DFT results

cubic cadmium oxide (CdO) [#225], (001) slab, 12.0 Å thick film; optB86b-vdW; work function: 5.18 eV
CIY, neutral missing Y atom (VY) in a sheet, 24-atom supercell; r²SCAN (remark: doubtful); work function: 5.23 eV
trigonal CHf2N2Ti(10-10) surface [#164], 5.5 Å thick film; MS2; work function: 3.78 eV
tetragonal BeTa2 intermetallic [#140], (101) slab, 9.4 Å thick film; revPBE; work function: 3.60 eV
potarite (HgPd) [#123], (110) slab, 10.6 Å thick film; DFT-LDA; work function: 4.84 eV
hexagonal ordered Hf0.5Ti0.5N(11-20) surface [#187], 9.1 Å thick film; RPBE; work function: 3.74 eV
anti-CdI2-type dititanium oxide(10-10) surface, 7.7 Å thick film; GGA-PBE; work function: 3.60 eV
tetragonal titanium tantalum carbide (TiTaC2) [#123], (110) slab, 6.6 Å thick film; GGA-PBE; work function: 3.65 eV